PBEsol predicts that N at the Σ5 symmetric tilt grain boundary on the (210) plane with [001] tilt axis in fcc Cu (area per solute atom of 0.86 nm²) (remark: only its sign in r2SCAN was checked against measurements) has a Rice-Wang change in the work of separation per solute atom (negative if embrittling) (solute left where the cleavage finds it) of -0.45 eV.
PBEsol gives P solute atom at the [1-10]-axis Σ3 symmetric tilt CSL boundary on the (112) plane of bcc Mo (area per solute atom of 0.73 nm²) (remark: only its sign in r2SCAN was checked against measurements) a Rice-Wang change in the work of separation per solute atom (negative if embrittling) (solute at its most stable site on either fracture surface) of -1.97 eV.
r²SCAN predicts that Al solute at the (10-13)[1-210] symmetrical tilt grain boundary in hcp Ru (area per solute atom of 0.67 nm²) (remark: only its sign was checked against measurements; the host has moments that may be an artifact) has a Rice-Wang change in the work of separation per solute atom (negative if embrittling) (solute at its most stable site on either fracture surface) of -0.74 eV and a change in the work of separation per area (solute at its most stable site on either fracture surface) of -0.18 J/m².